{"formula": "NbAu2", "sg": "Cmcm", "case": "Pt substituting for Au, 1 in 24", "xc": "OFR2", "remark": "doubtful: it includes the strain energy of another functional's geometry", "substitutional energy [eV]": -1.06}
{"formula": "Ga2Sc3AlN4P2", "sg": "Cm", "xc": "PET-OMAD-S (machine-learned potential)", "mean atomic volume [Å3/atom]": 15.5}
{"formula": "Ge7Si5", "sg": "Pm", "case": "neutral point defect Si_{i}, 24-site supercell", "xc": "hybrid DFT (HSE06)", "theoretical electronic gap between occupied and empty levels [eV]": 0.000}
{"formula": "Sc6GeTe5", "sg": "C2/m", "case": "(010) surface, 6.1 Å film", "xc": "DFT-PBEsol", "γ_surf [J m⁻²]": 0.73}
{"formula": "BeV2O6", "sg": "C2", "xc": "r²SCAN+D3(BJ)", "theoretical largest spacing between adjacent energy levels near the Fermi level [eV]": 2.769, "theoretical electronic gap between occupied and empty levels [eV]": 2.769}
{"formula": "Rb2LiRhBr6", "sg": "P-3m1", "xc": "SevenNet-l3i5+D3(BJ) (machine-learned potential)", "single-crystal elastic constant C44 [GPa]": 0.98, "isotropic Poisson ratio (VRH)": 0.369, "polycrystalline longitudinal sound velocity [km/s]": 2.174, "transverse acoustic velocity vT in polycrystalline form [km/s]": 0.990, "ΘD (elastic) [K]": 108.3}
{"formula": "(100) ZrCo2P2 surface", "sg": "I4/mmm", "case": "5.5 Å slab", "xc": "DFT (LDA)", "DOS near EF (about ±0.2 eV) [states/eV per atom]": 0.775, "highest spin moment of any atom [μ_B]": 0.001}
{"formula": "(110) LaAuCuGa2 surface", "sg": "P4/nmm", "case": "4.3 Å slab", "xc": "r²SCAN+rVV10", "work function φ [eV]": 3.97}
{"formula": "TaSn3S8", "sg": "P2/m", "xc": "HSE06+D3(BJ)", "DOS near EF (about ±0.4 eV) [states/eV per atom]": 0.147}
{"formula": "LiNbO2", "sg": "P63/mmc", "case": "Mn substituting for Li, 1 in 8", "xc": "r²SCAN0", "theoretical largest spacing between adjacent energy levels near the Fermi level [eV]": 2.324, "theoretical electronic gap between occupied and empty levels [eV]": 0.000, "cell spin magnetic moment [μ_B]": 4, "highest spin moment of any atom [μ_B]": 4.383}
{"formula": "(101) TiNiCu2 surface", "sg": "P4/nmm", "case": "8.8 Å slab", "xc": "DFT (LDA)", "remark": "doubtful: it includes the strain energy of another functional's geometry", "γ_surf [J m⁻²]": 2.53}
{"formula": "Y8CTe3S3", "sg": "R-3m", "case": "neutral point defect Te_{Y} (5-fold site), 30-atom simulation cell, with respect to the elemental phases", "xc": "PET-OMAD-S (machine-learned potential)", "energy of formation [eV]": 1.96}
{"formula": "SrZnSn2", "sg": "P21/m", "case": "(110) surface, 9.8 Å film", "xc": "DFT-PBEsol", "remark": "doubtful: the cells may differ in a second way, such as a distortion that only some of them made, so their differences needn't come from the stated change", "DOS near EF (about ±0.2 eV) [states/eV per atom]": 0.376}
{"formula": "Zr2Ti3Ir", "sg": "R-3m", "case": "substitutional vanadium on the titanium site, 1-in-12 replacement", "xc": "DFT (r2SCAN)", "DOS near EF (about ±0.4 eV) [states/eV per atom]": 1.100}
{"formula": "Sn2Pt2SSe7", "sg": "Cm", "case": "sheet, 1 layer", "xc": "hybrid DFT (HSE06)", "theoretical bandgap [eV]": 1.65}
{"formula": "(11-20) Al2BP2As surface", "sg": "P3m1", "case": "9.2 Å slab", "xc": "DFT (r2SCAN)", "electron affinity [eV]": 4.51}
{"formula": "pseudobrookite MgTi2O5", "case": "point defect Ca_{Ti}, 1-in-12 replacement", "xc": "DFT (r2SCAN)", "substitutional energy [eV]": 6.60}
{"formula": "Sr2CaPbS4", "sg": "P2/m", "xc": "DFT (r2SCAN)", "cell parameter a [Å]": 7.266, "b lattice parameter [Å]": 4.205, "length of lattice vector c [Å]": 7.311, "conventional unit-cell parameter β [deg]": 109.4}
{"formula": "RbMn4CrS8", "sg": "Cm", "xc": "SevenNet-l3i5 (machine-learned potential)", "modulus of rigidity (Hill average) [GPa]": 20.28, "Hill-averaged Young's modulus [GPa]": 8.35, "Γ-point frequency of the computational cell's topmost phonon branch [cm-1]": 340.6, "enthalpy of mixing ΔH_mix from the C2/m end members RbCr5S8 and RbMn5S8 [meV per atom]": 2.634, "isotropic Poisson ratio (VRH)": -0.794, "polycrystalline longitudinal sound velocity [km/s]": 2.616}
{"formula": "Sc3Ir2NiSn3", "sg": "P31m", "case": "neutral point defect Sn_{Ir}, 27-atom simulation cell, with respect to the elemental phases", "xc": "hybrid DFT (HSE06)", "remark": "doubtful: it includes the strain energy of another functional's geometry", "energy of formation [eV]": 2.38}
{"formula": "(111) Rh3Ni surface", "sg": "Pm-3m", "case": "8.6 Å slab", "xc": "PET-OMat-S (machine-learned potential)", "γ_surf [J m⁻²]": 1.87}
{"formula": "AgAsSe", "sg": "Pnma", "xc": "mBJ", "R(589 nm) [%]": 29.79, "extinction coefficient k at 589 nm": 0.722, "index of refraction at 193 nm": 2.024, "extinction coefficient k at 193 nm": 1.381}
{"formula": "Ru5Ni2Al7", "sg": "P4/mmm", "case": "point defect Co_{Ru} (next to 8 Al, 2 Ni and 4 Ru), x_Co = 20%", "xc": "BEEF-vdW", "DOS near EF (about ±0.4 eV) [states/eV per atom]": 0.602, "spin polarization near the Fermi level [%]": 2.41, "cell spin magnetic moment [μ_B]": 0.359, "highest spin moment of any atom [μ_B]": 0.471}
{"formula": "Mg5Rh4In", "sg": "P4/mmm", "case": "neutral point defect V_{Mg} (site 1 of 3), 40-atom simulation cell, with respect to the elemental phases", "xc": "BEEF-vdW", "remark": "doubtful: it includes the strain energy of another functional's geometry", "energy of formation [eV]": 3.18}